Crystal & Symmetry & Functional & ρλ along the worst axis [×10⁻¹⁶ Ω m²] \\
\hline
PdRh2Se4 & C2/m, #12 & DFT-r2SCAN & 27.7 \\